Calculated properties

polar o-phase HfO2 (Pca21, No. 29) with Se at an anion-site fraction of 6.25%, stress-free, Hf32O60Se4 cell; DFT-r2SCAN; mean static permittivity (at fixed strain): 25.1; static permittivity along the long axis a (at fixed strain): 24.2; static permittivity along b (at fixed strain): 25.0; static permittivity along the polar axis c (at fixed strain): 26.0
tetragonal (P42/nmc) Hf0.25Zr0.75O2 with Ca on 6.25% of the cation sites and compensating vacancies on 3.12% of the O sites, stress-free, one quasi-random Zr23Hf7Ca2O62 cell; DFT-HSE06 (remark: the same calculation in r2SCAN+rVV10 missed its lab check; the tetragonal cell is distorted, and is tetragonal only on average); mean static permittivity (at fixed strain): 35.3; lowest principal static permittivity (at fixed strain): 26.2; middle principal static permittivity (at fixed strain): 30.2; highest principal static permittivity (at fixed strain): 49.4